Computed values

Task: estimate the r2SCAN+rVV10 result for the band of the O-H stretch of weakly hydrogen-bonded OH bonded to Si (the higher in wavenumber of 2 such; one mode per cell) at the reacting site after the step O-Ru(C5H5)* + H2O + H2O → O-Ru(OH)* + CpH + H2O (earlier: RuCp2 binds at O-H and loses Cp as CpH) on low-cristobalite SiO2(101) (single-silanol coverage: 4.9 nm⁻²) (cell area 1.6 nm²) (remark: the product may have lower forms).
Answer: mean internuclear distance r of the bonds taking part in the stretch 0.965 Å, Cartesian interatomic force constant along the bond 48.6 eV/Å² and dHB(H···O) 2.54 Å